At the GGA-PBEsol level, Hf substituting for Nb in K2TaNbO6 in R3m (1 in 4) (remark: doubtful) shows a net spin magnetization integrated over the cell of 0.275 Bohr magnetons and a maximum local spin moment of 0.025 Bohr magnetons.